Calculated properties

amorphous phase of InGaZnO4 (3 K/ps quench), O atom (neighbours Ga at 1.86 Å (which has 4 O), Zn at 2.00 Å (5 O), Zn at 2.09 Å (4 O), In at 2.11 Å (5 O); 3.54 Å from the defect) at interstitial H (charge -1; as H on metal; nearest metals Zn at 1.8 Å, In at 1.9 Å, Zn at 2.5 Å, In at 3.4 Å and Zn at 3.5 Å) by r2SCAN ΔSCF (remark: not checked against measurements; a learned potential made the glass; usually not the lowest form at this charge; includes a lasting rearrangement of the glass; without the cell's charged background, about 0.2 eV higher per unit of positive charge) → O 1s BE shift vs. mean O BE of the defect-free film 0.75 eV
OH/H-terminated Si(100)-(2×1) (one of each per dimer, all OH on the same side of the dimer row), O atom (in C3H6O2; bonded to H and C) of reacted EtCOOH (inserted into a surface Si-Si bond), surface coverage 0.85 nm⁻² by PBEsol ΔSCF on r2SCAN+rVV10 geometries (remark: not checked against measurements; other products may be lower) → core-level O 1s binding-energy shift (relative to O bonded to H and C in gaseous EtCOOH) -2.84 eV
Al2O3 on GaN(0001), O atom (bonded to 3 Al at 1.74 to 1.88 Å; 2.7 Å from the defect's centre; 2.9 Å into the amorphous Al2O3 from the interface at the Ga face (0001) of GaN) at an O vacancy (charge 0; 4.8 Å into the amorphous Al2O3 from the interface at the Ga face (0001) of GaN) in a stack by r2SCAN ΔSCF on HSE06 geometries (remark: atoms' shifts narrowly missed their lab check; one small model of the interface; the glass has partly ordered) → core-level shift (CLS) of O 1s from its mean binding energy inside the pristine (defect-free) amorphous Al2O3 -0.92 eV
amorphous indium gallium zinc oxide with an atomic ratio of In:Ga:Zn = 1:2:1, O atom (neighbours Ga at 1.81 Å (which has 4 O), Ga at 1.92 Å (5 O), In at 2.19 Å (6 O); 1.67 Å from the defect) at an O vacancy (charge +2; the missing O was bonded to 3 Ga; nearest metals Ga at 2.0 Å, Ga at 2.1 Å, Ga at 2.2 Å, Zn at 2.7 Å and Zn at 3.1 Å) by r2SCAN ΔSCF (remark: not checked against measurements; a learned potential made the glass; without the cell's charged background, about 0.2 eV higher per unit of positive charge) → O 1s BE shift vs. mean O BE of the defect-free film 0.22 eV